| Crystal | Case | Method | Remark | Result |
|---|---|---|---|---|
| amorphous Si2N2O (1.7 NH2/nm², 3.4 OH/nm², 3.4 NH/nm²) | reaction C3H9OSi* + H* → C3H10OSi at a full inhibitor layer of (dimethylamino)trimethylsilane (bound by SiMe3(NMe2) + H* → SiC3H9* + C2H7N; 2.5 per nm²), 1.18 nm² cell | HSE06-D3(BJ)//r²SCAN+rVV10 | r2SCAN+rVV10 missed its lab check on layers' densities and losses; from a constrained structure, not a true saddle; its edge-sharing tetrahedra may be unusually reactive; one patch of a glass that a learned potential made; the slab has a lower form | activation energy E_a 3.75 eV |
| sphalerite-type ZnO with Li and Ga occupying 4.17% and 4.17% of the cation sublattice, respectively | stress-free, one quasi-random Zn44Li2Ga2O48 cell | r²SCAN | not checked against measurements | lattice constant a 4.545 angstrom |